Simulation summary

BiW6Hf6Sb3 in R3 / AM05 / electronic DOS in a window of about ±0.4 eV centered on the Fermi energy 0.583 states/eV per atom
Ge2Si in Pmn21, Sb substitutional on Ge (next to 3 Ge and 1 Si), 1 out of 16 / PET-OMat-S (machine-learned potential) / energy of substitution 0.67 eV
HfSeS in C2/m / DFT (LDA) / mean atomic volume 22.0 Å3/atom
NiCoBeGe in F-43m / MACE-MPA-0 (machine-learned potential) (remark: without LO-TO splitting) / top zone-centre optical mode 322 1/cm
zinc-blende InSb in F-43m, neutral Sb vacancy, 32-atom cell / DFT (PBE) / average outward displacement of the defect's nearest neighbors -0.095 Å / largest displacement magnitude among host-lattice atoms 0.706 Å
Ga6P5As in P3m1, neutral P vacancy (site 2 of 5), 36-atom cell, from the pure elements / DFT (r2SCAN) / defect formation enthalpy ΔHf 3.95 eV
SnSrP in P4/nmm / DFT (r2SCAN) / a 4.381 Å / lattice constant c 8.984 Å [experiment: a = 4.345, c = 8.942 Å (NbCrN type)]
VRb4S4 in P-43m / DFT (PBE) / a 6.707 Å
CuCo(11-20) surface in P-6m2, film 6.1 angstroms in thickness / DFT (PBEsol) / E_surf 2.30 J/m²
α-quartz silica(0001) surface, film 5.5 angstroms in thickness / DFT (LDA) (remark: doubtful: it includes the strain energy of another functional's geometry) / E_surf 2.63 J/m² [experiment: SiO2 (quartz, P3121): mean surface energy = 0.78 J/m² (powder)]
Sc3GaO6 in R-3, Pb substitutional on Sc (site 1 of 2), 1 out of 12 / DFT (PBEsol) (remark: doubtful: it includes the strain energy of another functional's geometry) / energy of substitution 8.04 eV
ordered HgTe0.5Se0.5 in P-4m2 / r²SCAN+D3(BJ)-ATM / bulk modulus B 47 GPa
ordered Ta1.5Nb0.5O5 in Amm2, H substitutional on O (site 3 of 6), 1 out of 20 / SevenNet-0 (machine-learned potential) / energy of substitution 4.05 eV
Sc5YN6 in P2/m, Ga substitutional on Sc (site 1 of 3), 1 out of 10 / DFT (PBEsol) / energy of substitution 4.32 eV
ReTaSi4(100) surface in C2/m, film 11.9 angstroms in thickness / DFT (PBE) / work function Φ 5.05 eV
hexagonal barium chloride(10-10) surface, film 20.8 angstroms in thickness / DFT (PBEsol) / ionization energy 6.84 eV
C54-titanium disilicide / WC / electronic DOS in a window of about ±0.2 eV centered on the Fermi energy 0.377 states/eV per atom
bismuth selenoiodide (BiSeI) in Pnma, neutral I-on-Se antisite defect, supercell of 24 atoms / PBE+D3(BJ) / average outward displacement of the defect's nearest neighbors 0.221 Å / largest displacement magnitude among host-lattice atoms 0.369 Å
magnesium germanium nitride (MgGeN2) in P3m1, (11-20) facet, film 6.4 angstroms in thickness / DFT (PBEsol) / E_surf 1.24 J/m²
PbSiGe2 in R3m, (11-20) surface, 6.3 Å film / DFT (PBEsol) / E_surf 0.65 J/m²
PtRhO4(010) surface in Cmmm, film 9.6 angstroms in thickness / DFT (PBEsol) / electronic DOS in a window of about ±0.2 eV centered on the Fermi energy 0.577 states/eV per atom
BaCu2PAs in I4mm, (100) surface, 8.2 Å film / DFT (PBEsol) / E_surf 0.71 J/m²
cubic strontium titanate, neutral Sr-site vacancy, supercell of 40 atoms / MS2 (remark: doubtful) / total spin magnetic moment of the cell 0.203 μ_B / maximum atom-resolved spin moment 0.009 μ_B
Zn3CdS2Se2 in Cm, neutral Se interstitial, 32-atom supercell, +2.4% in-plane biaxial strain, (11-20)-oriented in the ordered crystal's frame, pure-element reservoirs / r²SCAN+D4 (remark: doubtful: it includes the strain energy of another functional's geometry) / defect formation enthalpy ΔHf 1.90 eV